First-principles data

Q: What does r2SCAN+D3(BJ)-ATM give for Mg substituting for In (next to 1 As and 3 P) in In6P5As (C222) (1 in 12)?
A: The energy of substitution is 0.28 eV.

Q: What does MS2 give for a neutral Si vacancy (site 3 of 5) in GeSi5C6 (P3m1) (48-atom cell, from the pure elements) (remark: doubtful: it includes the strain energy of another functional's geometry)?
A: The formation enthalpy is 6.86 eV.

Task: estimate the PBE+D3(BJ) result for As substituting for Se (site 7 of 7) in Zr2Pt3S3Se7 (P3m1) (14.3% As).
Answer: average DOS within approximately ±0.4 eV of the Fermi level 0.251 states/eV per atom

Q: What does PBE+D3(BJ) give for CuSnO2 (P4mm, tetragonal)?
A: The E_form is -0.82 eV atom⁻¹.

Q: What does PBE+D3(BJ) give for NbSTe (R3m, rhombohedral)?
A: The E_form is -0.81 eV atom⁻¹.

Q: What does rVV10 give for TeSe5 (C2, monoclinic)?
A: The E_form is 0.00 eV atom⁻¹.

Q: What does vdW-DF-cx give for a two-dimensional (2D) nanosheet of Hf3S4Se2 (Cm, monoclinic) (2L) (remark: doubtful)?
A: The electron affinity is 5.26 eV.

Q: What does r²SCAN give for substitutional gallium on the aluminum site in Ni12Al2BiSb (Fmm2, orthorhombic) (site fraction 1/4)?
A: The energy of substitution is 0.52 eV.

Q: What does r2SCAN+rVV10 give for HfZrSe4 (C2/m)?
A: The hole effective mass (harmonic mean over directions) is 0.320 m₀.

Q: What does SevenNet-l3i5 (machine-learned potential) give for Ta2NbSi6 (C222)?
A: The bulk modulus B is 180 GPa.

Task: estimate the r2SCAN+rVV10 result for IrPtAl2 (P4/mmm, tetragonal).
Answer: average DOS within approximately ±0.4 eV of the Fermi level 0.226 states/eV per atom

Q: What does r²SCAN give for MgZn4S5 (Imm2)?
A: The cell length a is 3.845 angstrom, the lattice constant b is 19.27 angstrom, the unit-cell edge length c is 5.443 angstrom, the crystal density is 3.674 g/cm^3, the average nearest-neighbor distance ⟨dNN⟩ is 2.345 angstrom and the minimum interatomic distance is 2.334 angstrom.